Calculated properties

Task: estimate the DFT (PBEsol) result for the band of the bend of SiH bonded to Ge and two Si (4 modes per cell) at the reacting site after the step Si2H6(g) → Si2H5* + H* (at two bonded surface atoms (bare Si and bare Ge)) on H-terminated Si(110) (apart from the reaction site) (cell area 1.3 nm²) (remark: not checked against measurements; the product may have lower forms; rough, from few k-points).
Answer: infrared intensity (per cell, summed over both in-plane directions) 1200 km/mol

Task: estimate the DFT (PBEsol) result for the band of the O-H stretch of hydrogen-bonded OH bonded to Si (one mode per cell) at the reacting site before the step O-Hf(C5H5)2Cl* + H2O → O-Hf(C5H5)2(OH)* + HCl (earlier: HfCp2Cl2 binds at O-H and loses Cl as HCl) on α-cristobalite SiO2(101) surface with 4.9 single silanol groups per nm² (cell area 1.6 nm²) (remark: not checked against measurements).
Answer: infrared intensity (per cell, field normal to the surface) 180 km/mol